Calculated properties

- In<sub>3</sub>GaTe<sub>2</sub>Se<sub>2</sub> [No. 156], -1.6% biaxial strain in the (0001) plane: PBE+D3(BJ) energy relative to the unstrained cell 3.757 meV/atom, mean in-plane stress, positive in tension -1.188 GPa
- PaOBr<sub>3</sub> [No. 12], +3.6% shear strain between [100] and [010]: CHGNet 0.3.0+D3(BJ) (machine-learned potential) energy relative to the unstrained cell 0.181 meV/atom, shear stress 0.056 GPa
- TaSbO<sub>5</sub> [No. 10], +1.6% biaxial strain in the (001) plane: MACE-MPA-0 (machine-learned potential) energy relative to the unstrained cell 8.589 meV/atom, mean in-plane stress, positive in tension 5.885 GPa
- SnGeSi<sub>2</sub>O<sub>8</sub> [No. 5], +2% uniaxial strain along [100]: SevenNet-l3i5 (machine-learned potential) energy relative to the unstrained cell 0.601 meV/atom, uniaxial stress, positive in tension 0.602 GPa
- HfSn2S5Se, sheet, -1.5% biaxial strain in its plane: DFT (PBEsol) energy relative to the unstrained cell 5.331 meV/atom, mean in-plane stress, positive in tension -1.398 N/m
- Li<sub>6</sub>MgCl<sub>8</sub> [No. 225], -0.75% biaxial strain in the (110) plane: DFT-LDA energy relative to the unstrained cell 0.676 meV/atom, mean in-plane stress, positive in tension -0.591 GPa
- HfNI, 2D sheet, -2% biaxial strain in its plane: PET-OMat-S+D3(BJ) (machine-learned potential) energy relative to the unstrained cell 12.31 meV/atom, mean in-plane stress, positive in tension -5.340 N/m
- CoPdCu [No. 164], -1.5% biaxial strain in the (0001) plane: SevenNet-0 (machine-learned potential) energy relative to the unstrained cell 6.030 meV/atom, mean in-plane stress, positive in tension -5.185 GPa
- Sn<sub>2</sub>GeSi [No. 115], +1% uniaxial strain along [110]: LAK energy relative to the unstrained cell 0.681 meV/atom, uniaxial stress, positive in tension 0.747 GPa
- SnGeO<sub>4</sub> [No. 65], +0.75% shear strain between [100] and [001]: MACE-MPA-0 (machine-learned potential) energy relative to the unstrained cell 0.265 meV/atom, shear stress 1.024 GPa
- TiAl2 [Cmmm], +2% uniaxial strain along [010], other dimensions held: EAM (force field) energy relative to the unstrained cell 3.625 meV/atom, uniaxial stress, positive in tension 3.384 GPa
- Ca<sub>2</sub>SnSb [No. 38], +1.6% biaxial strain in the (010) plane: DFT-LDA (remark: doubtful) energy relative to the unstrained cell 3.579 meV/atom
- TiCoSi [No. 189], -0.75% uniaxial strain along [0001]: PET-OMat-S (machine-learned potential) energy relative to the unstrained cell 0.371 meV/atom, uniaxial stress, positive in tension -1.211 GPa
- Ga<sub>2</sub>Al<sub>5</sub>As<sub>7</sub> [No. 5], -3% biaxial strain in the (100) plane: GFN1-xTB (tight binding) energy relative to the unstrained cell 12.09 meV/atom, mean in-plane stress, positive in tension -2.993 GPa
- orthorhombic perovskite LaScO<sub>3</sub>, +2.4% biaxial strain in the (001) plane: DFT (PBE) energy relative to the unstrained cell 11.38 meV/atom, mean in-plane stress, positive in tension 5.555 GPa
- Ga<sub>3</sub>AlP<sub>4</sub> [No. 156], -2% uniaxial strain along [0001]: MACE-MPA-0 (machine-learned potential) energy relative to the unstrained cell 4.510 meV/atom, uniaxial stress, positive in tension -3.436 GPa